DFT results

With DFT (LDA), we obtain for anatase (TiO<sub>2</sub>) a m<sub>e</sub>* of 0.52 m_0. Experiment gives TiO2 (I41/amd) an electron mass of 1 m_e (anatase, approximate). Calculations on rock-salt CsBr (Fm-3m) with DFT-PBEsol yield a m<sub>e</sub>* of 0.36 m_0.